With HSE06, we obtain for the (010) facet of Rb₂CuTaSe₄ (space group Fddd, No. 70) (d_slab = 10.4 Å) a computed E_gap of 2.1 eV.
Calculations on Ba₃FeO₄ (space group R3̄c, No. 167) with PBEsol+U yield a largest atomic spin magnetic moment of 3.570 Bohr magnetons.